Relaxed structures from a DFT study of these cases:
- an O vacancy with added Cl near the interface of orthorhombic HfO2(100) on amorphous SiO2
- an O vacancy near the interface of orthorhombic HfO2(100) on amorphous SiO2

They can include metastable forms and reference structures, such as a clean host or a free molecule. Learned potentials proposed many of the starting structures, and made any amorphous part.

A periodic cell (ClHf50O173Si37, charge +4, net moment 1 μB), relaxed in r2SCAN:
261
Lattice="11.2608 0 0 0.0512 11.2991 0 0 0 25.829" pbc="T T T"
O 2.827 6 0.042
O 11.146 10.248 0.048
O 6.71 1.112 0.122
O 4.7 7.795 0.216
O 9.273 1.928 0.315
O 0.361 6.776 0.308
O 7.137 8.829 0.299
O 2.47 10.913 0.298
O 4.856 4.215 0.429
Hf 9.088 4.119 0.957
Hf 1.093 5.008 1.048
Hf 2.344 1.82 1.073
Hf 4.575 5.974 1.229
Hf 11.254 8.581 1.176
Hf 6.816 10.738 1.237
Hf 5.875 2.836 1.327
Hf 3.631 9.507 1.331
Hf 10.405 0.618 1.435
Hf 8.189 7.39 1.371
O 8.755 10.706 1.728
O 4.214 1.586 1.766
O 6.509 6.223 1.837
O 1.928 8.443 1.758
O 10.886 3.693 1.877
O 7.667 3.338 2.417
O 5.353 10.094 2.45
O 0.945 1.084 2.484
O 2.017 3.369 2.469
O 9.893 7.909 2.539
O 3.151 5.572 2.56
O 8.833 5.604 2.569
O 6.472 1.049 2.702
O 4.167 7.902 2.702
O 10.998 10.195 2.672
O 0.702 6.132 2.913
O 5.28 3.976 3.05
O 7.495 8.608 3.013
O 3.026 10.7 3.013
O 9.771 1.616 3.131
Hf 7.014 5.105 3.618
Hf 2.419 7.305 3.608
Hf 4.656 0.573 3.653
Hf 0.236 2.85 3.655
Hf 9.232 9.662 3.7
Hf 7.925 1.825 4.008
Hf 3.422 4.071 3.994
Hf 10.23 6.304 4.008
Hf 5.669 8.555 3.997
Hf 1.234 10.845 4.01
O 3.462 1.974 4.469
O 10.288 4.231 4.527
O 5.795 6.495 4.484
O 1.247 8.755 4.457
O 8.044 11.057 4.513
O 7.264 3.569 5.048
O 9.523 8.085 5.042
O 5.028 10.328 5.02
O 0.491 1.295 5.076
O 2.737 5.812 5.063
O 1.655 3.549 5.219
O 8.424 5.815 5.194
O 10.675 10.347 5.247
O 6.113 1.304 5.263
O 3.92 8.053 5.257
O 4.633 4.248 5.72
O 0.162 6.512 5.708
O 6.913 8.797 5.704
O 2.43 11.049 5.729
O 9.11 2.012 5.77
Hf 2.275 1.808 6.283
Hf 9.06 4.077 6.277
Hf 4.545 6.325 6.261
Hf 0.065 8.604 6.251
Hf 6.817 10.863 6.26
Hf 10.318 0.627 6.631
Hf 5.833 2.881 6.621
Hf 1.332 5.118 6.643
Hf 8.075 7.396 6.579
Hf 3.613 9.634 6.601
O 6.385 6.208 7.11
O 1.899 8.474 7.098
O 4.098 1.74 7.179
O 10.881 3.944 7.19
O 8.637 10.778 7.159
O 9.857 7.935 7.62
O 5.375 10.19 7.623
O 0.835 1.136 7.707
O 7.607 3.421 7.696
O 3.13 5.622 7.659
O 8.746 5.659 7.817
O 4.24 7.929 7.847
O 11.02 10.171 7.804
O 6.499 1.126 7.883
O 1.969 3.365 7.897
O 7.487 8.504 8.337
O 9.735 1.718 8.436
O 5.254 3.918 8.399
O 0.747 6.239 8.353
O 3.024 10.748 8.373
Hf 2.469 7.424 8.848
Hf 9.198 9.68 8.836
Hf 4.711 0.603 8.875
Hf 0.164 2.853 8.946
Hf 6.921 5.204 8.886
Hf 3.435 4.03 9.247
Hf 10.141 6.409 9.166
Hf 1.196 10.829 9.218
Hf 7.859 1.928 9.283
Hf 5.662 8.614 9.263
O 5.621 6.525 9.683
O 1.214 8.766 9.653
O 10.344 4.353 9.864
O 3.487 1.895 9.954
O 8.246 11.213 9.975
O 2.693 5.791 10.19
O 9.535 8.132 10.213
O 5.086 10.388 10.188
O 10.633 10.337 10.303
O 0.491 1.264 10.416
O 7.248 3.7 10.362
O 8.367 5.938 10.38
O 6.106 1.427 10.504
O 1.641 3.505 10.517
O 3.836 8.121 10.553
O 6.9 8.868 10.945
O 4.569 4.245 11.026
O 11.242 6.557 11.027
O 9.05 2.202 11.057
O 2.267 10.845 11.134
Hf 4.416 6.335 11.436
Hf 0.079 8.669 11.414
Hf 2.268 1.589 11.489
Hf 8.987 4.253 11.479
Hf 9.745 0.387 11.572
Hf 1.212 5.171 11.579
Hf 6.553 10.88 11.569
Hf 8.172 7.54 11.857
Hf 5.911 3.012 12.027
O 6.333 6.288 12.139
O 1.729 8.224 12.316
Hf 3.286 9.415 12.312
O 10.862 3.86 12.431
O 8.334 10.701 12.485
O 2.75 5.814 12.759
O 9.839 8.256 12.846
O 10.95 10.43 12.859
O 3.458 0.99 12.984
O 6.06 1.192 13.007
O 8.79 5.774 12.961
O 5.126 10.295 13.025
O 7.466 3.782 13.135
O 1.915 3.194 13.244
O 4.537 7.579 13.202
O 4.6 3.366 13.505
Si 6.05 7.117 13.583
O 7.224 8.18 13.551
Si 4.792 0.452 13.761
Si 0.404 3.722 13.822
Cl 8.956 1.169 13.89
Si 10.283 9.387 13.97
Si 7.815 5.095 14.117
O 0.724 5.319 14.08
O 2.761 9.75 14.205
Si 3.256 3.372 14.341
Si 2.262 5.956 14.345
O 6.463 5.898 14.605
O 0.287 8.776 14.743
O 11.151 2.64 14.819
O 3.051 4.788 15.102
O 9.155 9.647 15.091
O 2.34 7.3 15.155
Si 1.842 8.858 15.174
O 4.827 0.605 15.376
O 8.742 4.92 15.418
O 2.926 2.256 15.451
O 0.467 0.262 15.983
Si 11.15 1.745 16.192
O 9.477 7.346 16.323
Si 4.168 1.748 16.369
O 5.12 3.069 16.498
O 9.605 1.599 16.613
Si 9.17 8.935 16.57
Si 9.409 5.767 16.66
O 1.785 9.412 16.702
O 10.82 5.009 16.946
Si 0.583 10.402 17.152
O 0.682 2.653 17.261
O 7.559 3.074 17.299
O 7.754 9.14 17.367
O 10.415 9.637 17.364
Si 6.082 3.54 17.721
O 3.722 1.333 17.871
Si 8.767 2.19 17.861
Si 11.143 3.834 18.041
O 8.642 5.592 18.047
O 6.101 5.122 18.087
O 0.924 11.193 18.52
O 8.14 0.957 18.673
O 9.814 3.134 18.679
Si 7.33 5.809 18.934
Si 7.09 8.927 18.861
O 5.601 2.711 19.025
O 0.835 4.397 19.178
O 7.237 7.373 19.22
O 5.499 9.18 19.21
Si 4.264 1.858 19.332
O 1.338 6.99 19.641
O 7.918 9.898 19.858
Si 8.485 0.08 19.978
Si 0.374 10.932 20.014
O 10.064 0.05 20.177
O 4.648 0.59 20.231
O 3.29 2.747 20.3
Si 1.201 5.5 20.254
O 0.522 9.371 20.31
O 7.502 5.068 20.355
O 3.106 8.829 20.448
Si 1.608 8.248 20.629
Si 4.72 8.882 20.616
O 2.63 5.183 20.923
O 1.163 0.508 21.078
O 7.898 0.855 21.245
O 5.107 4.418 21.166
Si 3.589 3.976 21.335
O 5.213 7.498 21.31
O 0.093 5.524 21.455
Si 6.626 4.649 21.635
Si 4.704 0.244 21.809
O 5.075 9.972 21.778
O 7.257 3.296 22.227
O 1.245 7.771 22.162
Si 7.258 1.705 22.411
O 3.313 0.537 22.571
Si 1.714 0.683 22.553
O 5.758 1.145 22.634
Si 0.433 6.459 22.724
O 6.556 5.813 22.776
Si 5.481 7.017 22.823
O 3.384 3.681 22.94
O 1.357 2.142 23.194
O 4.081 6.554 23.517
O 10.393 6.696 23.644
O 1.198 10.897 23.635
O 1.562 5.772 23.684
O 8.148 1.457 23.755
O 6.058 8.217 23.772
Si 2.483 2.94 24.029
Si 2.734 6.643 24.383
O 2.289 8.212 24.754
O 3.419 1.928 24.979
Si 7.918 1.956 25.239
Si 10.172 6.423 25.235
Si 5.755 8.732 25.246
Si 1.114 11.081 25.219
O 1.979 3.523 25.514
O 10.689 4.771 25.55
O 7.415 3.449 25.625
O 5.152 10.189 25.669
O 0.608 1.254 25.78
O 8.634 5.877 25.796
O 9.652 7.982 25.815

A periodic cell (ClHf50O173Si37, net moment 1 μB), relaxed in r2SCAN:
261
Lattice="11.2608 0 0 0.0512 11.2991 0 0 0 25.829" pbc="T T T"
O 9.636 7.985 0.001
O 11.15 10.232 0.017
O 6.704 1.083 0.106
O 2.863 6.024 0.142
O 4.924 7.653 0.206
O 9.27 1.902 0.274
O 0.333 6.768 0.313
O 7.23 8.848 0.266
O 4.859 4.148 0.393
O 2.436 10.924 0.37
Hf 2.402 1.839 0.934
Hf 9.074 4.114 0.926
Hf 1.086 4.96 0.939
Hf 3.542 9.311 1.084
Hf 11.252 8.583 1.171
Hf 6.807 10.702 1.229
Hf 5.877 2.793 1.32
Hf 4.614 5.879 1.262
Hf 10.424 0.613 1.415
Hf 8.195 7.383 1.393
O 8.757 10.7 1.728
O 4.23 1.59 1.758
O 10.865 3.683 1.818
O 6.551 6.183 1.852
O 1.852 8.416 1.876
O 0.952 1.086 2.433
O 7.674 3.315 2.385
O 2.018 3.393 2.411
O 5.33 10.046 2.377
O 9.902 7.896 2.54
O 3.218 5.562 2.635
O 8.859 5.584 2.555
O 4.153 7.876 2.631
O 6.473 1.013 2.687
O 10.999 10.189 2.651
O 0.724 6.094 2.931
O 5.295 3.98 3.009
O 7.491 8.609 2.991
O 3.026 10.663 2.99
O 9.772 1.614 3.096
Hf 4.607 0.509 3.577
Hf 0.269 2.837 3.588
Hf 7.034 5.09 3.615
Hf 2.418 7.289 3.593
Hf 9.247 9.651 3.691
Hf 5.639 8.547 3.938
Hf 7.927 1.802 3.983
Hf 3.423 4.052 3.986
Hf 10.268 6.272 3.996
Hf 1.269 10.832 3.952
O 3.472 1.952 4.415
O 10.295 4.206 4.492
O 5.804 6.482 4.458
O 1.249 8.741 4.478
O 8.066 11.043 4.496
O 0.508 1.28 5
O 7.275 3.545 5.02
O 9.53 8.07 5.033
O 5.047 10.305 4.984
O 2.736 5.795 5.089
O 1.667 3.532 5.183
O 8.434 5.797 5.187
O 3.93 8.034 5.222
O 10.674 10.334 5.222
O 6.149 1.283 5.251
O 9.121 2 5.739
O 4.658 4.236 5.693
O 0.163 6.497 5.709
O 6.92 8.775 5.668
O 2.455 11.032 5.686
Hf 2.3 1.789 6.236
Hf 4.556 6.311 6.244
Hf 0.075 8.596 6.234
Hf 6.829 10.845 6.236
Hf 9.076 4.057 6.258
Hf 10.334 0.615 6.581
Hf 5.854 2.853 6.6
Hf 1.355 5.104 6.628
Hf 8.082 7.389 6.566
Hf 3.637 9.627 6.572
O 4.135 1.712 7.098
O 10.888 3.946 7.146
O 6.394 6.196 7.097
O 1.916 8.47 7.087
O 8.65 10.756 7.134
O 0.841 1.123 7.573
O 9.87 7.913 7.615
O 5.402 10.173 7.59
O 7.624 3.405 7.677
O 3.151 5.62 7.652
O 8.744 5.645 7.812
O 4.262 7.927 7.835
O 11.035 10.16 7.774
O 6.523 1.125 7.881
O 1.981 3.366 7.857
O 0.763 6.224 8.335
O 7.503 8.507 8.323
O 3.064 10.735 8.312
O 9.744 1.703 8.409
O 5.269 3.918 8.374
Hf 2.486 7.423 8.832
Hf 9.221 9.678 8.817
Hf 4.728 0.604 8.866
Hf 0.196 2.827 8.913
Hf 6.925 5.178 8.881
Hf 3.45 4.001 9.239
Hf 10.155 6.367 9.153
Hf 1.245 10.833 9.161
Hf 7.886 1.897 9.294
Hf 5.686 8.635 9.261
O 1.233 8.75 9.65
O 5.67 6.552 9.684
O 3.497 1.926 9.763
O 10.327 4.303 9.843
O 8.254 11.178 9.944
O 0.676 1.256 10.128
O 2.721 5.819 10.18
O 9.525 8.111 10.205
O 5.13 10.395 10.175
O 7.258 3.663 10.349
O 10.672 10.337 10.278
O 8.384 5.894 10.382
O 6.136 1.394 10.517
O 1.657 3.529 10.524
O 3.856 8.153 10.556
O 4.582 4.325 10.994
O 11.284 6.536 10.97
O 6.916 8.859 10.973
O 9.092 2.163 11.112
O 2.377 10.85 11.056
Hf 4.428 6.374 11.432
Hf 0.068 8.62 11.38
Hf 2.357 1.609 11.518
Hf 8.989 4.197 11.498
Hf 9.773 0.319 11.592
Hf 1.28 5.186 11.574
Hf 6.605 10.882 11.628
Hf 8.155 7.467 11.827
Hf 5.785 2.976 11.989
O 6.338 6.257 12.147
O 1.728 8.271 12.318
Hf 3.274 9.489 12.299
O 10.884 4.096 12.493
O 8.323 10.95 12.567
O 2.759 5.919 12.781
O 10.795 10.143 12.807
O 9.852 7.982 12.873
Cl 0.313 1.297 12.998
O 8.734 5.702 12.966
O 3.372 0.883 13.105
O 6.009 1.195 13.056
O 5.132 10.276 13.075
O 7.489 3.668 13.199
O 4.571 7.565 13.243
O 1.961 3.469 13.33
O 4.651 3.466 13.6
Si 6.073 7.073 13.598
O 7.253 8.129 13.559
Si 4.759 0.443 13.797
Si 0.425 3.922 13.886
Si 10.213 9.151 13.959
Si 7.804 5.005 14.131
O 0.751 5.504 14.227
O 2.685 9.82 14.198
Si 3.293 3.548 14.39
Si 2.304 6.092 14.379
O 6.471 5.848 14.622
O 0.24 8.716 14.812
O 11.075 3.036 15.021
O 9.084 9.537 15.048
O 3.147 4.969 15.16
O 2.403 7.423 15.227
Si 1.802 8.936 15.185
O 4.774 0.65 15.426
O 2.898 2.405 15.473
O 8.751 4.947 15.456
O 0.391 0.424 15.932
Si 11.093 1.914 16.191
Si 4.111 1.817 16.37
O 9.481 7.357 16.447
O 9.528 1.71 16.538
O 5.072 3.13 16.546
Si 9.127 8.945 16.57
Si 9.386 5.766 16.719
O 1.705 9.575 16.69
O 10.794 5.054 17.111
Si 0.487 10.562 17.096
O 7.495 3.106 17.344
O 10.328 9.77 17.308
O 0.624 2.676 17.378
O 7.702 9.135 17.368
Si 8.715 2.204 17.836
Si 6.025 3.576 17.77
O 3.652 1.399 17.876
O 8.571 5.561 18.078
Si 11.081 3.84 18.167
O 6.04 5.149 18.18
O 0.708 0.092 18.463
O 8.145 0.91 18.599
O 9.731 3.109 18.731
Si 7.032 8.909 18.852
Si 7.299 5.811 19.001
O 5.562 2.717 19.057
O 5.424 9.062 19.155
Si 4.231 1.848 19.344
O 7.278 7.383 19.273
O 0.718 4.334 19.379
O 1.324 6.912 19.68
Si 8.421 0.079 19.949
O 7.768 9.935 19.859
O 0.585 9.378 19.969
Si 0.313 10.953 19.951
O 4.669 0.531 20.142
O 10.029 11.208 20.211
O 3.287 2.684 20.386
O 7.481 5.082 20.425
Si 1.197 5.461 20.389
O 3.087 8.764 20.451
Si 1.553 8.26 20.552
Si 4.697 8.799 20.602
O 2.657 5.134 20.962
O 1.05 0.468 21.083
O 7.872 0.945 21.17
O 5.1 4.366 21.181
O 5.2 7.433 21.319
Si 3.589 3.922 21.427
O 0.179 5.556 21.645
Si 4.692 0.18 21.726
Si 6.592 4.637 21.695
O 5.124 9.92 21.699
O 1.018 7.995 22.065
O 7.234 3.29 22.284
O 3.27 0.395 22.396
Si 7.217 1.692 22.402
Si 1.702 0.671 22.531
O 5.719 1.112 22.556
O 6.492 5.782 22.838
Si 0.43 6.664 22.804
Si 5.459 7.031 22.87
O 3.417 3.684 23.026
O 1.423 2.156 23.114
O 4.072 6.71 23.617
O 1.2 10.901 23.628
O 8.103 1.389 23.731
O 10.33 6.786 23.655
O 6.171 8.23 23.72
O 1.598 6.25 23.822
Si 2.537 2.856 24.109
Si 2.81 6.975 24.632
O 3.328 1.738 24.942
O 2.635 8.501 25.136
Si 7.91 1.92 25.222
Si 10.136 6.437 25.24
Si 5.86 8.688 25.219
Si 1.135 11.074 25.216
O 1.883 3.581 25.463
O 10.635 4.786 25.48
O 7.419 3.421 25.575
O 5.189 10.114 25.597
O 0.583 1.245 25.738
O 8.592 5.889 25.785

A periodic cell (ClHf50O173Si37, net moment 1 μB), relaxed in r2SCAN:
261
Lattice="11.2608 0 0 0.0512 11.2991 0 0 0 25.829" pbc="T T T"
O 9.633 7.981 0.009
O 11.151 10.229 0.021
O 6.704 1.078 0.119
O 2.862 6.025 0.148
O 4.925 7.652 0.21
O 9.269 1.898 0.281
O 0.33 6.765 0.321
O 7.228 8.846 0.271
O 4.856 4.142 0.405
O 2.436 10.923 0.381
Hf 2.401 1.836 0.941
Hf 9.073 4.109 0.933
Hf 1.086 4.959 0.948
Hf 3.539 9.309 1.092
Hf 11.249 8.581 1.176
Hf 6.806 10.696 1.242
Hf 5.875 2.786 1.331
Hf 4.613 5.878 1.264
Hf 10.422 0.609 1.421
Hf 8.191 7.378 1.398
O 8.755 10.696 1.736
O 4.227 1.585 1.771
O 10.864 3.678 1.827
O 6.549 6.176 1.86
O 1.848 8.413 1.883
O 0.948 1.08 2.441
O 7.673 3.308 2.396
O 2.017 3.383 2.425
O 5.326 10.039 2.388
O 9.898 7.89 2.546
O 3.216 5.551 2.634
O 8.857 5.576 2.562
O 4.151 7.867 2.635
O 6.469 1.007 2.702
O 10.996 10.184 2.658
O 0.721 6.088 2.933
O 5.296 3.97 3.022
O 7.486 8.606 2.995
O 3.022 10.657 2.997
O 9.768 1.609 3.104
Hf 4.603 0.5 3.586
Hf 0.266 2.829 3.596
Hf 7.033 5.08 3.623
Hf 2.416 7.281 3.596
Hf 9.243 9.645 3.698
Hf 5.636 8.539 3.944
Hf 7.924 1.795 3.995
Hf 3.423 4.043 3.991
Hf 10.265 6.266 4
Hf 1.265 10.823 3.959
O 3.478 1.943 4.436
O 10.299 4.201 4.509
O 5.804 6.475 4.463
O 1.247 8.734 4.483
O 8.062 11.038 4.505
O 0.505 1.27 5.006
O 7.274 3.539 5.035
O 9.526 8.06 5.037
O 5.045 10.296 4.992
O 2.737 5.783 5.082
O 1.665 3.519 5.192
O 8.433 5.788 5.195
O 3.924 8.027 5.227
O 10.671 10.324 5.227
O 6.143 1.275 5.274
O 9.12 1.999 5.747
O 4.66 4.222 5.703
O 0.171 6.492 5.704
O 6.916 8.765 5.673
O 2.459 11.027 5.693
Hf 2.3 1.777 6.242
Hf 4.556 6.3 6.248
Hf 0.074 8.581 6.237
Hf 6.819 10.832 6.246
Hf 9.074 4.054 6.272
Hf 10.322 0.607 6.58
Hf 5.852 2.847 6.619
Hf 1.357 5.095 6.628
Hf 8.075 7.375 6.574
Hf 3.634 9.617 6.582
O 6.395 6.178 7.106
O 1.912 8.499 7.102
O 8.636 10.757 7.136
O 4.123 1.72 7.151
O 10.89 3.941 7.171
O 0.83 1.109 7.572
O 3.148 5.6 7.625
O 9.856 7.912 7.62
O 5.393 10.166 7.606
O 7.623 3.398 7.696
O 8.752 5.633 7.824
O 4.258 7.908 7.834
O 11.009 10.146 7.767
O 6.516 1.117 7.909
O 1.993 3.339 7.865
O 0.762 6.253 8.301
O 7.475 8.493 8.325
O 3.061 10.751 8.327
O 9.734 1.711 8.414
O 5.276 3.903 8.398
Hf 2.487 7.379 8.835
Hf 9.191 9.671 8.82
Hf 4.735 0.584 8.889
Hf 0.207 2.81 8.903
Hf 6.933 5.176 8.9
Hf 1.221 10.758 9.126
Hf 10.166 6.392 9.167
Hf 7.886 1.901 9.312
Hf 3.463 3.949 9.255
Hf 5.667 8.596 9.282
O 5.653 6.516 9.698
O 1.222 8.719 9.652
O 3.548 1.887 9.904
O 10.419 4.319 9.911
O 8.238 11.178 9.947
O 0.613 1.169 10.112
O 2.747 5.736 10.118
O 9.461 8.133 10.209
O 5.1 10.373 10.192
O 10.645 10.313 10.268
O 7.264 3.672 10.391
O 8.393 5.888 10.383
O 1.654 3.37 10.513
O 6.149 1.4 10.566
O 3.822 8.092 10.56
O 4.572 4.205 11.042
O 11.212 6.61 10.977
O 6.886 8.854 10.977
O 9.102 2.171 11.118
O 2.332 10.808 11.074
Hf 1.117 5.098 11.432
Hf 0.041 8.627 11.391
Hf 2.217 1.524 11.455
Hf 9.047 4.215 11.517
Hf 4.344 6.28 11.451
Hf 9.764 0.311 11.581
Hf 6.599 10.872 11.634
Hf 8.139 7.466 11.827
Hf 5.945 3.01 12.065
O 6.281 6.21 12.153
Hf 3.282 9.416 12.273
O 1.685 8.313 12.357
O 10.826 4.126 12.617
O 8.312 10.949 12.565
O 2.617 5.954 12.705
O 10.771 10.17 12.81
O 3.48 1.135 12.947
O 9.813 8.019 12.887
Cl 0.288 1.312 13.004
O 8.71 5.744 12.971
O 6.071 1.224 13.084
O 5.074 10.353 13.052
O 7.525 3.693 13.238
O 4.526 7.562 13.218
O 1.965 3.501 13.357
O 7.191 8.138 13.532
O 4.679 3.461 13.558
Si 6.03 7.061 13.58
Si 4.748 0.527 13.759
Si 0.475 4.029 13.948
Si 10.198 9.182 13.969
O 2.679 9.922 14.143
Si 7.821 5.058 14.16
Si 2.296 6.149 14.334
Si 3.316 3.615 14.351
O 0.767 5.537 14.487
O 6.467 5.867 14.635
O 0.243 8.776 14.808
O 11.126 3.046 15.023
O 3.277 5.078 15.047
O 2.446 7.507 15.147
Si 1.818 9.003 15.135
O 9.071 9.546 15.069
O 4.718 0.712 15.384
O 2.914 2.517 15.482
O 8.769 4.99 15.475
O 0.407 0.455 15.938
Si 11.113 1.947 16.195
Si 4.111 1.887 16.361
O 9.544 1.745 16.544
O 5.112 3.166 16.542
O 9.523 7.379 16.473
Si 9.154 8.964 16.593
Si 9.414 5.791 16.749
O 1.744 9.616 16.654
Si 0.523 10.585 17.089
O 10.801 5.057 17.157
O 10.361 9.797 17.309
O 0.635 2.68 17.408
O 7.519 3.151 17.358
O 7.734 9.143 17.402
Si 8.726 2.226 17.843
Si 6.046 3.61 17.781
O 3.659 1.45 17.863
O 8.58 5.597 18.098
Si 11.092 3.838 18.2
O 6.052 5.181 18.203
O 0.769 0.084 18.469
O 8.128 0.932 18.587
O 9.739 3.11 18.762
Si 7.045 8.926 18.878
Si 7.313 5.837 19.028
O 5.572 2.743 19.06
O 5.43 9.064 19.156
Si 4.237 1.877 19.337
O 7.299 7.407 19.323
O 0.735 4.322 19.412
O 1.319 6.912 19.691
Si 8.426 0.111 19.94
O 7.756 9.973 19.883
Si 0.325 10.958 19.944
O 0.568 9.378 19.988
O 4.665 0.548 20.123
O 10.038 11.234 20.157
O 3.296 2.706 20.387
O 7.493 5.092 20.444
Si 1.204 5.465 20.407
O 3.08 8.772 20.443
Si 1.548 8.263 20.558
Si 4.69 8.806 20.597
O 2.666 5.153 20.986
O 1.041 0.469 21.095
O 7.914 0.991 21.169
O 5.109 4.376 21.2
O 5.188 7.443 21.324
Si 3.597 3.935 21.439
Si 4.692 0.195 21.708
Si 6.6 4.651 21.713
O 0.18 5.558 21.659
O 5.114 9.934 21.688
O 1.025 7.996 22.077
O 7.24 3.308 22.314
O 3.275 0.42 22.387
Si 7.229 1.708 22.403
Si 1.705 0.677 22.535
O 5.732 1.119 22.529
O 6.496 5.803 22.848
Si 0.43 6.667 22.814
Si 5.454 7.045 22.874
O 3.421 3.684 23.037
O 1.421 2.159 23.125
O 4.07 6.713 23.624
O 1.216 10.902 23.635
O 8.097 1.385 23.74
O 10.329 6.787 23.664
O 6.16 8.249 23.721
O 1.596 6.25 23.834
Si 2.538 2.856 24.117
Si 2.808 6.977 24.638
O 3.328 1.736 24.951
O 2.634 8.502 25.145
Si 7.906 1.915 25.231
Si 10.134 6.434 25.247
Si 5.856 8.692 25.225
Si 1.137 11.072 25.222
O 1.884 3.579 25.475
O 10.634 4.782 25.489
O 7.415 3.417 25.587
O 5.186 10.116 25.611
O 0.582 1.242 25.746
O 8.591 5.884 25.793
